First-principles data

3C-SiC (space group F-43m), Sn on C's site, neutral by HSE06 (partly with r2SCAN force constants) + T-matrix and Boltzmann transport (remark: the same calculation in r2SCAN missed its lab check; may not be converged in the phonon mesh; rough, as it's largely extrapolated to long waves) -> κ$_{lat}$(300 K) at a defect concentration of 1×10²¹ cm⁻³ 57.0 W/m-K